Crystal	Symmetry	System	Theory	Result
La5Ru3Al2	I213	-	r²SCAN	resistivity at 300 K 200.0 μΩ cm
PbFCl-type NdOCl	-	-	r²SCAN	nearest neighbours (Nd–O) 2.35 Å; nearest neighbours (Nd–Cl) 3.09 Å
EuAl2S4	Cccm	600 K	r²SCAN	median speed (heat carriers along the best direction) 2.9 km/s; median lifetime (heat carriers along the best direction) 2.0 ps
Ba5Y8Mn4O21	I4/m	barium 3d5/2 core state	r2SCAN+U	binding energy from the valence band top 778.64 eV